DFT results

orthorhombic HfTa₃Si₂ in #42 was studied in r2SCAN, for its lowest face, where its surface energy γ equals 2.54 J/m^2 and its Φ equals 3.92 eV.
Within r2SCAN+rVV10 with HSE06 band edges, α-B₆O(011̄2) contacted by cubic Nb₃Pt(100) (remark: this method failed a lab check: a barrier's change between two metals on one substrate) is found to have an n-type Schottky barrier height of 0.945 eV and a p-type Schottky barrier height of 1.86 eV.
brookite-type TiO₂(110) covered by Pt(111) was studied in r2SCAN+rVV10, where its equilibrium interfacial distance d0 equals 2.09 angstrom.
Within r2SCAN+rVV10, Pbcn W2C(101) on Fm-3m VN(100) is found to have a work of separation (WoS) of 3.07 J/m^2, a minimum interfacial distance of 1.98 angstrom and a ΔΦ (W₂C relative to VN) of 0.840 eV.
ZrNBr on MoS2 was studied in r2SCAN+rVV10, where its interlayer binding energy equals 15.4 meV Å⁻², its interlayer distance d equals 3.47 angstrom and its interlayer dipole step equals -0.0680 eV.
cubic PbTe(111) on a rhombohedral TlSbTe₂(0001) substrate, lattice match 2 was studied in r2SCAN+rVV10, where its work of separation (WoS) equals 0.752 J/m^2, its minimum interfacial distance equals 3.26 angstrom and its dipole potential step across the interface equals 0.160 eV.
an orthorhombic perovskite KNbO₃(100)/cubic Mg₂Sn(111) heterostructure, lattice match 2 was studied in r2SCAN+rVV10 with HSE06 band edges, where its valence band lineup (KNbO₃ measured from Mg₂Sn) equals -3.63 eV and its conduction band lineup (KNbO₃ measured from Mg₂Sn) equals -0.383 eV.
cubic RuS₂(100) on a monoclinic ZrSe₃(001) substrate was studied in r2SCAN+rVV10, where its work of separation (WoS) equals 0.383 J/m^2, its minimum interfacial distance equals 3.01 angstrom and its dipole potential step across the interface equals 0.290 eV.
Within r2SCAN+rVV10, rhombohedral KHoS₂(101̄4) on a hexagonal BeO(101̄0) substrate is found to have a work of separation (WoS) of 1.14 J/m^2, a minimum interfacial distance of 2.23 angstrom and a dipole potential step across the interface of -0.789 eV.
Ge/Si0.6875Ge0.1875Sn0.125 on Ge(001) was studied in HSE06+SOC, where its conduction band lineup (Si₀.₆₈₇₅Ge₀.₁₈₇₅Sn₀.₁₂₅ measured from Ge) equals -0.327 eV, its valence band lineup (Ge measured from Si₀.₆₈₇₅Ge₀.₁₈₇₅Sn₀.₁₂₅) equals 0.326 eV and its calculated band gap Eg of Ge equals 0.716 eV.
In0.125Al0.25Ga0.625N/In0.25Al0.75N on GaN(10−10) was studied in HSE06+SOC, where its conduction band lineup (In₀.₂₅Al₀.₇₅N measured from In₀.₁₂₅Al₀.₂₅Ga₀.₆₂₅N) equals 0.175 eV and its calculated band gap Eg of In₀.₁₂₅Al₀.₂₅Ga₀.₆₂₅N equals 3.23 eV.
Within r2SCAN+rVV10, anosovite-type Ta₃N₅(110) on a hexagonal GaN(112̄0) substrate is found to have a work of separation (WoS) of 1.66 J/m^2, a minimum interfacial distance of 1.93 angstrom and a dipole potential step across the interface of -0.503 eV.
an orthorhombic YCuS₂(100)/cubic PbS(100) heterostructure was studied in r2SCAN+rVV10 with HSE06 band edges, where its valence band lineup (YCuS₂ measured from PbS) equals -1.05 eV and its conduction band lineup (YCuS₂ measured from PbS) equals 1.16 eV.
a monoclinic MgGeO₃(110)/rhombohedral Sb₂Te₃(0001) heterostructure was studied in r2SCAN+rVV10 with HSE06 band edges, where its valence band lineup (MgGeO₃ measured from Sb₂Te₃) equals -3.29 eV and its conduction band lineup (MgGeO₃ measured from Sb₂Te₃) equals 1.08 eV.
Within r²SCAN, an AlNi/ZrO₂ stack (remark: a learned potential made the glass; this method failed a lab check: effective work function on HfO₂) is found to have an effective gate work function φm,eff of 3.89 eV.
tetragonal BaTiO₃(210) on a monoclinic VS₄(111̄) substrate was studied in r2SCAN+rVV10, where its work of separation (WoS) equals 0.541 J/m^2 and its minimum interfacial distance equals 1.71 angstrom.
Within r²SCAN, tetragonal Sc₂MgGa₂ in #127 is found to have a work of adhesion to the (101̄0) face of GaN calculated with the r²SCAN meta-GGA of 2.18 J/m^2 and a W_adh/(2γ_film) on GaN(101̄0) calculated with r²SCAN of 0.75.
triclinic CaGe₂O₅(010) on a monoclinic Ta₂O₅(110) substrate, lattice match 2 was studied in r2SCAN+rVV10, where its work of separation (WoS) equals 1.61 J/m^2, its minimum interfacial distance equals 1.97 angstrom and its dipole potential step across the interface equals 1.23 eV.
Within r2SCAN+rVV10 with HSE06 band edges, Fm-3m MgSe(100) on Fm-3m NaH(100) is found to have a valence band lineup (MgSe measured from NaH) of 0.458 eV and a conduction band lineup (MgSe measured from NaH) of -1.90 eV.
a monoclinic Ba₃P₁₄(101̄)/tetragonal Ga₂AsP(112) [zincblende (110)] heterostructure, lattice match 3 was studied in r2SCAN+rVV10 with HSE06 band edges, where its valence band lineup (Ba₃P₁₄ measured from Ga₂AsP) equals -0.371 eV and its conduction band lineup (Ba₃P₁₄ measured from Ga₂AsP) equals 0.304 eV.
Within r2SCAN with hybrid band edges, Al₀.₉Sc₀.₁O₁.₅ on top of 4H-SiC (remark: a learned potential made the glass) is found to have a ΔEv (barrier for holes) of 2.75 eV.
Within r²SCAN, an AuTc/HfSiO₄ stack (remark: a learned potential made the glass) is found to have a work function of the separated electrode of 4.72 eV and a work of adhesion Wad for rigid separation of 0.467 J/m^2.
Pnma LaScO3(001) on Fd-3m Ge(110), fit 2 was studied in r2SCAN+rVV10 with HSE06 band edges, where its valence band lineup (LaScO₃ measured from Ge) equals -3.87 eV and its conduction band lineup (LaScO₃ measured from Ge) equals 1.30 eV.
a cubic K₂O(111)/tetragonal SnO(001) heterostructure was studied in r2SCAN+rVV10 with HSE06 band edges, where its valence band lineup (K₂O measured from SnO) equals -0.258 eV and its conduction band lineup (K₂O measured from SnO) equals 2.71 eV.